| Compound | Symmetry | Case | Method | Remark | Result |
|---|---|---|---|---|---|
| reaction Ru(cymene)(tmm)* → Ru(CH2C(CH)CH2)(cymene)* + H* on Ru(0001) precovered with 7.5 CO per nm² | - | 1.59 nm² cell, cymene: p-cymene, tmm: trimethylenemethane | optB88-vdW//rev-vdW-DF2 | the same calculation in rev-vdW-DF2 missed its lab check on clean surfaces' barriers; a lower path may have been missed; any barrier to entering the layer is left out | ETS relative to the gas-phase reactant -1.44 eV |
| adsorbate-free RuAl(110) | - | ordered monolayer of the carboxylic acid C13H23F3O2 (R-COOH → RCOO* + ½ H2, R = 12,12,12-trifluorododecyl), areal density 3.19 nm⁻², 2-molecule supercell | optB88-vdW on rev-vdW-DF2 geometries | not checked against measurements; r2SCAN+rVV10's magnetism here may be an artefact; noisy by about 0.05 eV | work function Φ of the uncoated substrate 4.92 eV |
| zinc-blende InAs | F-43m | V on In's site, neutral, 2 unpaired electrons, 1e20 defects/cm³ | PBEsol (partly with r2SCAN force constants) + T-matrix and Boltzmann transport | the same calculation in r2SCAN missed its lab check; leaves out scattering by the defect's spin or reorientation; the host's gap nearly or wholly closes in this functional | average inverse relaxation time for phonon-defect scattering at 0.5 THz (mass term only) 0.023 ns⁻¹; average inverse relaxation time for phonon-defect scattering at 1 THz (mass term only) 0.59 ns⁻¹; average inverse relaxation time for phonon-defect scattering at 1.5 THz (mass term only) 11 ns⁻¹; average inverse relaxation time for phonon-defect scattering at 2 THz (mass term only) 24 ns⁻¹ |
| a-In–Ga–Zn–O with cation ratio In:Ga:Zn = 1:4:1 | - | Ga atom (bonded to 4 O at 1.81 to 1.89 Å), non-defective cell, melt-quench realization 7 | LAK on r2SCAN geometries | such values missed their lab check; a learned potential made the glass | ⁷¹Ga quadrupole coupling constant (C_Q) 12.3 MHz |
| reaction Al(iPr-amd)(CH3)2* → Al(iPr-amd)(CH3)* + CH3* on Co(0001) | - | iPr-amd: N,N'-diisopropylacetamidinate | r2SCAN+rVV10//rev-vdW-DF2 | this method puts whole depositions too far uphill | ΔEr (each adsorbed species calculated separately) -0.89 eV |
| 16-formula-unit anatase TiO2 supercell with 1 C substituted for Ti | - | stress-free, space group P1, the ideal anatase cell's axes a ≤ b | r2SCAN+rVV10 | not checked against measurements | length of lattice vector a 3.769 Å; b lattice parameter 3.796 Å; lattice parameter c 9.492 Å; cell volume divided by the number of formula units 33.95 Å^3; max(abs(α − 90°), abs(β − 90°), abs(γ − 90°)) 0.7 deg |
| HZO | #7 | W–vacancy complex (W_Hf–V_Zr), polar orthorhombic phase, Hf and Zr in alternate (001) planes, charge -3, spin 1/2, about C1 symmetry, nucleus: W with 7 O at 1.77 to 2.50 Å, part of the defect and with the most spin | DD-PBE0 on HSE06 geometries | - | atomic spin population (Voronoi partitioning) 0.757 electrons |
| silicon vacancy close to the interface between a SiO2 overlayer and 4H-SiC(11-20) | - | 2.3 Å inside the 4H-SiC as measured from interface 1, site with 4 bonds to C | HSE | one site in one model; the defect moves or rebonds away from this site; this method missed its lab check | effective U for charge state -2 0.17 eV |
| Si(OSiH3)2(CH3)–OSiH3 + HF·H3O⁺ (aqueous Si–O cleavage, low-k OSG cluster model) | - | associative reaction path, 1 M etchant as a preformed complex, 3 added explicit waters | DLPNO-CCSD(T)/CBS//B3LYP-D4 plus ωB97M-V/SMD solvation | this method missed its lab check; in ωB97M-V/SMD it lies below a neighboring minimum, so is no barrier from that side | free energy of the hydrogen-transfer transition state TS2 with respect to the isolated reactants at 25 °C 86.1 kJ mol⁻¹; ΔG(separated reactants → Si-O cleavage TS3) at 25 °C 62.1 kJ mol⁻¹ |
| fluorinated hexagonal (wurtzite) ZnO(10-10) with a surface F density of 11.9 nm⁻² | - | surface Zn atom (bonded to O and F, and to C of the adsorbate; 0.1 Å below the adsorbate-free surface's top heavy atom) beside reacted InMe3 (split into C2H6In (on F and O) and CH3 (on Zn)), areal coverage of 0.75 per square nanometer | r2SCAN+rVV10 | the surface is metastable, as it has a lower form; other products may be lower | bond distance R(Zn–O) 1.92 Å; bond distance R(Zn–F) 1.96 Å; Zn–C bond length to the adsorbate 1.92 Å |
| K_i in amorphous Ta4N | - | inserted into the largest voids, then relaxed, average over sites | r²SCAN | not checked against measurements; a learned potential made the glass | solution energy referenced to bulk K 4.57 eV |
| gas-phase dissociative electron attachment e⁻ + Ge(iPr)Cl3 → Ge(iPr)Cl2 + Cl⁻ | - | - | CCSD(T)//ωB97X-D3(BJ) | not checked against measurements | thermochemical onset at 0 K 0.53 eV |
| In-Zn-O in the amorphous phase (In:Zn at. ratio 1:2) | - | Zn atom (neighbours O at 1.95, 1.96 and 1.98 Å; nearest metal Zn at 2.64 Å; 2.03 Å from the defect) at an O vacancy holding one H (charge 0; as H on metal; the missing O was bonded to 1 In and 3 Zn; nearest metals Zn at 2.0 Å, Zn at 2.3 Å, Zn at 2.3 Å, In at 2.4 Å and Zn at 2.7 Å) | r²SCAN | not checked against measurements; a learned potential made the glass; it may ionize in a larger cell; the isotropic part lacks core polarization; this form is never the stable one in HSE06 | isotropic part of the ⁶⁷Zn hyperfine interaction 217 MHz; principal ⁶⁷Zn hyperfine coupling constant of smallest magnitude 205 MHz; principal ⁶⁷Zn HFCC (middle in magnitude) 210 MHz; ⁶⁷Zn HFC tensor principal value of greatest magnitude 237 MHz |
| monoclinic gallium(III) oxide | - | S-on-O substitution (S_O), 3-coordinate O site, mean O–Ga bond length 1.91 Å, spin-only moments 0 μB (charge +2) and 1 μB (charge +1) | DD-r2SCAN | a lower electronic state was found; one charge is never the lowest (negative U); one vibration describes it poorly; the host also self-traps holes; from an extrapolated curve; such barriers missed their lab check, and real ones can be far lower | Marcus activation energy for hole capture by the defect in charge state +1 0.01 eV |
| IGZO | #10 | W–Zn complex (W_In–Zn_Ga), Ga and Zn ordered in rows, charge +1, spin 1/2, on the In site with 6 O at a mean 2.19 Å, about C1 symmetry, nucleus: Zn with 5 O at 1.96 to 2.25 Å, part of the defect, 3.68 Å from the atom with the most spin | r2SCAN on HSE06 geometries | - | zinc-67 nuclear quadrupole coupling constant (NQCC) 19.4 MHz; atomic spin population (Voronoi partitioning) 0.000 electrons |
| interstitial O near the interface of HfSiO4 on Si(001) | - | 0.8 Å into the amorphous HfSiO4 from interface 2, the lower (001) face of Si against HfSiO4, bonded to 2 Hf at charge 0, bonded to 1 Hf + 1 Si at charge -2 | TASK | one site in one model; shallow levels aren't counted; includes a wider rearrangement of the stack; the defect moves or rebonds away from this site; its depth differs with its charge | stable charge state at the Si VBM 0.00 e; stable charge state at the Si CBM -2 e |
| product complex of the gas-phase protolysis Ti(N(CH3)2)3Cp + N2H4 → Ti(N(CH3)2)2(NH2NH)Cp + HN(CH3)2 | - | total electron spin 0 | ωB97X-D3(BJ) | - | entropy difference ΔS vs. free reactants (298 K, 1 bar) -184.6 J/(mol K); Hirshfeld partial charge summed over the first reactant's atoms -0.05 e |
| reconstructed clean C54-TiSi2(001) after adsorption of 5.1 O per nm² | - | 1.57 nm² supercell | r2SCAN+rVV10 | a rebuilt layer, which a real surface needn't reach; from a provisional projection | ICOHP before modification, averaged over the intact back bonds to the Si and Ti neighbors of surface Ti that goes on to bind 1 added O -1.75 eV; ICOHP averaged over the intact back bonds from surface Ti carrying 1 added O to its Si and Ti neighbors, after modification -1.59 eV |
| bare Cu(111) surface | - | reaction GeH4 → GeH3* + H* (dissociative adsorption), 0.88 nm² supercell | r2SCAN+rVV10 | not checked against measurements | adsorption energy before reaction, E(adsorbed) − E(separated) -0.40 eV; reaction energy from separated reactants to product -1.18 eV |
| In-Zn-O in the amorphous phase (In:Zn at. ratio 2:1) | - | In atom (bonded to 6 O; 2.87 Å from the defect) at interstitial H (charge -1; as a hydroxyl; nearest metals Zn at 2.4 Å, Zn at 2.7 Å, Zn at 2.7 Å, In at 2.8 Å and In at 2.9 Å) | LAK on r2SCAN geometries | such values missed their lab check, which had only other elements; a learned potential made the glass; it may ionize in a larger cell; metals trap two of the electrons, and in HSE06 such forms are almost never as stable as charge +1; includes a lasting rearrangement of the glass | nuclear quadrupole interaction constant C_Q(¹¹⁵In) 99 MHz |
| a shorted capacitor of wurtzite AlN (0001) between TiC(110) electrodes | - | 8 cation planes thick, rock-salt TiC strained to fit the film, single domain, at the interface that the polarization points toward | r2SCAN+rVV10 | not checked against measurements; an electrode reconstructed; an interface reacted | distance between the film's outermost cation plane and the first electrode plane 2.09 Å; first-layer buckling of the electrode 0.43 Å; total Bader charge in the interface-side half of the electrode slab -5.30 e/nm²; ⟨q_Bader⟩ of the film's outermost N atoms -2.38 e; greatest out-of-plane protrusion of the film's N atoms past its interfacial cation layer -0.34 Å |
| zinc-blende-type ZnS alloyed with Mg at a cation fraction of 4.17% | - | fully relaxed Zn46Mg2S48 supercell, one special quasi-random structure | HSE06 on r2SCAN+rVV10 geometries | this method missed its lab check | calculated energy band gap (counting any defect levels) 3.47 eV |
| a-In–Ga–Zn–O with cation ratio In:Ga:Zn = 4:1:1 | - | O atom (neighbours In at 2.12 Å (which has 6 O), In at 2.14 Å (5 O), In at 2.17 Å (6 O), In at 2.29 Å (6 O)), non-defective cell, melt-quench realization 5 | HSE06 ΔSCF on r2SCAN geometries | not checked against measurements; a learned potential made the glass | EB(O 1s) − ⟨EB(O 1s, defect-free film)⟩ 0.14 eV |
| ZnEt2 adsorbed on fluorinated anatase TiO2(001), with 4.7 terminal F per nm² | - | coverage 0.78 per nm², intact | ωB97M-V//r2SCAN+rVV10 | not checked against measurements; the real surface's reconstruction is left out | energy of adsorption, negative when adsorption is favorable -0.71 eV |
| Si-N bond scission by aqueous HF in Si(NH2)3-NH2 (a model cluster for Si3N4) | - | without additional explicit water molecules, etchant 1 mol L⁻¹, associative route | PBE0-D3(BJ)/SMD//B3LYP-D4 | this method missed its lab check | Gibbs energy change ΔG for forming the prereaction complex from the separated reactants at 25 °C -29.0 kJ mol⁻¹; Gibbs energy of activation for TS1 measured from the separated reactants (Si-F formation and H transfer, 25 °C) 14.5 kJ mol⁻¹; free energy ΔG of the reaction intermediate referenced to infinitely separated reactants (adduct, 25 °C) -62.9 kJ mol⁻¹; Gibbs energy at 25 °C of the second transition state, where the silicon–nitrogen bond breaks, referenced to infinitely separated reactants -49.3 kJ mol⁻¹; ΔG of the product complex vs. separated reactants (25 °C) -75.9 kJ mol⁻¹ |
| Ge(111), with one F on each top Ge atom | - | etch step (*Ge)3GeF + HCl(g) → (*Ge)2GeClF + *GeH (HCl breaking the Ge-Ge back bond), 1.25 nm² cell | r2SCAN+rVV10 | - | bond distance of the new Ge–Cl bond in the final state 2.13 Å; bond distance of the new Ge–H bond in the final state 1.54 Å |
| polar orthorhombic (Pca21) ZrO2 with Ga on 9.38% of the cation sites and V on 9.38% of the cation sites | - | stress-free, one quasi-random Zr26Ga3V3O64 cell | GGA-PBEsol | not checked against measurements; the polar phase is strongly distorted | unit-cell dimension a 5.285 Å; unit-cell parameter b 5.004 Å; lattice constant c 5.042 Å |
| cubic yttria | - | N–Si complex (N_O–Si_Y), charge -2, on the Y site with 6 O at 2.25 to 2.33 Å, atom: Y with 5 O at 2.24 to 2.38 Å, 1 N at 2.40 Å and 1 Si at 2.89 Å, 2.4 Å from the defect | HSE06 ΔSCF on r2SCAN geometries | such values missed their lab check, which had only other elements | Y 3d core-level shift relative to the same site in the perfect crystal -1.13 eV; Y 3d binding energy minus its site-averaged value in the defect-free lattice -1.16 eV |
| hydroxylated α-cristobalite SiO2(101) (single silanols, 4.9 OH/nm²) | - | Si atom (in C4H13N2O3Si; bonded to H and 2 N, and to O of the surface) of the adsorbed product of the step O-SiH(NMe2)2* + O3 → O-SiH(NMe2)(NMeCH2-OOOH)* (earlier: SiH(NMe2)3 binds at O-H and loses NMe2 as HNMe2), areal coverage of 0.61 per square nanometer | r2SCAN ΔSCF on r2SCAN+rVV10 geometries | not checked against measurements; the product may have lower forms | Si 2p3/2 core-level binding energy shift relative to Si bonded to H and 3 N in SiH(NMe2)3 vapor 1.29 eV; initial-state part of the Si 2p3/2 shift (relative to Si bonded to H and 3 N in gaseous SiH(NMe2)3) 1.75 eV; final-state (screening) part of the Si 2p3/2 shift (relative to Si bonded to H and 3 N in gaseous SiH(NMe2)3) -0.46 eV |
| amorphous Al2O3 surface with OH at an areal density of 7.2 nm⁻² | - | surface Al atom (bonded to 5 O, and to O of the adsorbate; 1.8 Å below the adsorbate-free surface's top heavy atom) beside intact adsorbed 2,2,6,6-tetramethyl-3,5-heptanedione (enol), areal coverage of 0.45 per square nanometer | HSE06 ΔSCF on r2SCAN+rVV10 geometries | its lab check passed, but had no case like this; one small patch, and a learned potential made the glass; the surface is metastable, as it has a lower form; its calibration, in a metal, may not carry over | Al 2p3/2 core ionization energy (relative to the vacuum level of the surface with no adsorbate, calibrated using one experimental peak) 80.01 eV |
| wurtzite AlN | P63mc | Zn on Al's site next to Zr on Al's site, charge -1, spin 1/2, about Cs symmetry, nucleus: Zr with 5 N at 1.99 to 2.70 Å, part of the defect and with the most spin | HSE | hardly checked against measurements for such a metal; the orbital term is left out, and may be large; the isotropic part lacks core polarization | ⁹¹Zr anisotropic hyperfine coupling constant b (A∥ = a + 2b) 19.3 MHz |
| In-Zn-O in the amorphous phase (In:Zn at. ratio 1:5) | - | Zn atom (bonded to 4 O; 3.81 Å from the defect) at an O vacancy holding one H (charge -1; as H on metal; the missing O was bonded to 1 In and 3 Zn; nearest metals Zn at 1.6 Å, Zn at 1.9 Å, In at 2.1 Å, Zn at 2.5 Å and Zn at 3.1 Å) | r²SCAN | such values missed their lab check; a learned potential made the glass; it may ionize in a larger cell; metals trap two of the electrons, and in HSE06 such forms are almost never as stable as charge +1 | nuclear quadrupole coupling constant C_Q of ⁶⁷Zn 26.6 MHz; quadrupolar asymmetry parameter ηQ 0.55 |